Simulation summary

DFT-PBEsol gives Li₂HfS₂Se in #12 an enthalpy of formation of -1.38 eV per atom.
DFT-PBEsol gives VSi4C5 in R3m a magnetization M of 0.09 μ_B/atom.
DFT-HSE06 predicts that AlPb₂TaO₆ in #87 (in the ScPb₂TaO₆ lattice) has a calculated electronic band gap of 3.75 eV.
DFT-r2SCAN gives Zr₃P in #82 a DOS near EF (about ±0.4 eV) of 0.765 states/eV per atom.
r2SCAN+D3(BJ)-ATM predicts that ilmenite CdSnO₃ in #148 (-2.4% uniaxial strain parallel to [1-100]) (remark: doubtful) has a hole eff. mass (directional harmonic avg.) of 2.555 m₀.
HSE12 gives La₂ZrN₂Se₂ in #139 a calculated electronic band gap of 1.89 eV.
DFT-r2SCAN predicts that EuHCl in P4/nmm (+1% uniaxial strain along [110], other dimensions held) has a maximum spin magnetic moment on a single atom of 6.808 Bohr magnetons, a strain energy of 0.504 meV atom⁻¹ and a tension-positive uniaxial stress of 0.857 GPa.
DFT-HSE06 gives Ta in #223 a DOS near EF (about ±0.2 eV) of 0.345 states/eV per atom.
DFT-PBEsol predicts that Mo₃Ag₄Cu in #10 has a DOS near EF (about ±0.2 eV) of 0.786 states/eV per atom.
BLYP predicts that ScInS₃ in #10 has a calculated electronic band gap of 0.57 eV.
vdW-DF-C09 predicts that NaCuMnSe₂ in #8 (biaxial ε∥ = +1.6%, (001) plane) has a maximum spin magnetic moment on a single atom of 4.144 Bohr magnetons.
MACE-MPA-0 (machine-learned potential) predicts that Fe2Mo in P63/mmc (+1.5% biaxial strain in the (11-20) plane) has a strain energy of 6.416 meV atom⁻¹ and a direction-averaged in-plane stress σip (positive for tension) of 5.370 GPa.